First-principles data

C15 LuFe2 | r2SCAN+rVV10 | magnetic moment per atom 1.2 μ_B/atom; vs experiment: saturation moment per atom = 0.99 μB (C15)